CdZn₂MgSTe₃ (Pm) by PBEsol -> longitudinal speed of sound in a polycrystal 3.794 km/s, transverse speed of sound in a polycrystal 1.913 km/s, elastic Debye temperature 209.8 K
Ga₂MgSeS₂Te (P1) by PBEsol -> longitudinal speed of sound in a polycrystal 3.888 km/s, transverse speed of sound in a polycrystal 2.151 km/s, elastic Debye temperature 244.2 K
Mo₃TaTi₂ (Cmm2) by PBEsol -> longitudinal speed of sound in a polycrystal 5.361 km/s, transverse speed of sound in a polycrystal 2.518 km/s, elastic Debye temperature 335.9 K
MgBaO₂ (Pnma) by PBEsol -> longitudinal speed of sound in a polycrystal 5.385 km/s, transverse speed of sound in a polycrystal 2.847 km/s, elastic Debye temperature 380.5 K
Al₃GaAs₂PSb (Pm) by MACE-MPA-0 (machine-learned potential) -> longitudinal speed of sound in a polycrystal 5.390 km/s, transverse speed of sound in a polycrystal 2.869 km/s, elastic Debye temperature 330.2 K
LaSi₃Ge₂ (Imm2) by PBEsol -> longitudinal speed of sound in a polycrystal 5.176 km/s, transverse speed of sound in a polycrystal 2.879 km/s, elastic Debye temperature 357.9 K
NbRhBa₂O₆ (Fm3̄m) by PET-OMAD-S (machine-learned potential) -> longitudinal speed of sound in a polycrystal 6.397 km/s, transverse speed of sound in a polycrystal 3.579 km/s, elastic Debye temperature 504.1 K
half-Heusler CoVGe by PET-OMAD-S (machine-learned potential) -> longitudinal speed of sound in a polycrystal 6.199 km/s, transverse speed of sound in a polycrystal 3.335 km/s, elastic Debye temperature 465.9 K
MoTa₂N₃ (R32) by HSE06 -> longitudinal speed of sound in a polycrystal 7.139 km/s, transverse speed of sound in a polycrystal 4.117 km/s, elastic Debye temperature 623.2 K
Al₄TaTi (Amm2) by PBEsol -> longitudinal speed of sound in a polycrystal 6.413 km/s, transverse speed of sound in a polycrystal 3.805 km/s, elastic Debye temperature 501.5 K
GaB2P3 (Imm2) by LDA -> longitudinal speed of sound in a polycrystal 8.739 km/s, transverse speed of sound in a polycrystal 5.441 km/s, elastic Debye temperature 745.7 K
IrSiGe (Pmn2₁) by PBEsol -> longitudinal speed of sound in a polycrystal 5.168 km/s, transverse speed of sound in a polycrystal 2.763 km/s, elastic Debye temperature 363.5 K
Ta3NbCr8 (P-4m2) by PBEsol -> longitudinal speed of sound in a polycrystal 5.814 km/s, transverse speed of sound in a polycrystal 2.736 km/s, elastic Debye temperature 385.4 K
Mn₂NbTa₃ (Fmm2) by PBEsol -> longitudinal speed of sound in a polycrystal 4.521 km/s, transverse speed of sound in a polycrystal 1.690 km/s, elastic Debye temperature 228.9 K
BeNaAs (P4/nmm) by PBEsol -> longitudinal speed of sound in a polycrystal 5.136 km/s, transverse speed of sound in a polycrystal 3.058 km/s, elastic Debye temperature 391.4 K
TlIrNbLi (F4̄3m) by PET-MAD-S 1.6+D3(BJ) (machine-learned potential) -> longitudinal speed of sound in a polycrystal 4.206 km/s, transverse speed of sound in a polycrystal 1.819 km/s, elastic Debye temperature 242.4 K
half-Heusler AlLiSi by PET-OMAD-S (machine-learned potential) -> longitudinal speed of sound in a polycrystal 8.186 km/s, transverse speed of sound in a polycrystal 5.027 km/s, elastic Debye temperature 641.1 K
TiNiSi (C2/m) by PBEsol -> longitudinal speed of sound in a polycrystal 6.976 km/s, transverse speed of sound in a polycrystal 3.587 km/s, elastic Debye temperature 509.0 K
In₂Cd₃Zn₂S₈ (F222) by PBEsol -> longitudinal speed of sound in a polycrystal 4.143 km/s, transverse speed of sound in a polycrystal 2.124 km/s, elastic Debye temperature 247.6 K
B₃PAsSb (Cm) by PBEsol -> longitudinal speed of sound in a polycrystal 7.606 km/s, transverse speed of sound in a polycrystal 4.838 km/s, elastic Debye temperature 654.5 K
InK₄I₄Br (Cm) by PBEsol -> longitudinal speed of sound in a polycrystal 2.515 km/s, transverse speed of sound in a polycrystal 1.343 km/s, elastic Debye temperature 129.6 K
Ga2Al2P3Sb (Cmm2) by HISS -> longitudinal speed of sound in a polycrystal 6.319 km/s, transverse speed of sound in a polycrystal 3.670 km/s, elastic Debye temperature 432.0 K
GaIn₅Pd₂Ir₄ (I4/mmm) by PBEsol -> longitudinal speed of sound in a polycrystal 4.345 km/s, transverse speed of sound in a polycrystal 2.087 km/s, elastic Debye temperature 275.8 K
NaLi3Cu4S4 (C2/m) by PBEsol -> longitudinal speed of sound in a polycrystal 4.548 km/s, transverse speed of sound in a polycrystal 2.202 km/s, elastic Debye temperature 297.6 K